DFT results

[r²SCAN] Lu2C3N6 (C2/m): electron effective mass = 0.76 mₑ
[HSE06] Pb2MgS2Se (I4/mmm): calculated energy band gap = 1.61 eV